Simulation summary

Task: estimate the PBE0-D3(BJ)/SMD//B3LYP-D4 with no outer waters result for the aqueous conversion of [Sr(C2H7O7P2)(H2O)7]⁺ (capped square antiprismatic, singlet, ligand bound by 2 phosphoryl O, protonated at alcohol O and phosphoryl O ×3) to [Sr(C2H7O7P2)(H2O)6]⁺ (dodecahedral, singlet, ligand bound by 1 alcohol OH and 1 phosphoryl O, protonated at coordinated alcohol O and phosphoryl O ×3) (balanced by liquid water; ligand, in any protonation state: 1-hydroxyethane-1,1-diphosphonate) (remark: not checked against measurements).
Answer: standard-state Gibbs free energy change (25 °C) -19.1 kJ/mol

Task: estimate the ωB97M-V//ωB97X-D3(BJ) result for gaseous RuOCl2(CO)2 (remark: spin-contaminated; a ground state's spin is unsure).
Answer: spin multiplicity of the ground state 1